Computed values

compound, space group, method, result
YGaAl, "Pnma, No. 62", DFT (r2SCAN), mean Bader charge on yttrium atoms 1.50 e; mean Bader charge on gallium atoms -1.92 e; mean Bader charge on aluminum atoms 0.42 e
Sr4RhI3, "P2/c, No. 13", r²SCAN+rVV10, N(E_F) with SOC 0.35 per eV per atom
Na2Cd2TeO6, "C2/m, No. 12", r²SCAN+SOC, r²SCAN energy gap with spin-orbit interaction 2.11 eV
Sr2Ag3Zn5, "Ibam, No. 72", DFT (r2SCAN), orbital-resolved DOS at E_F for Sr 4d (eV⁻¹ per Sr atom) 0.70; orbital-resolved DOS at E_F for Ag 4d (eV⁻¹ per Ag atom) 0.032; orbital-resolved DOS at E_F for Zn 3d (eV⁻¹ per Zn atom) 0.005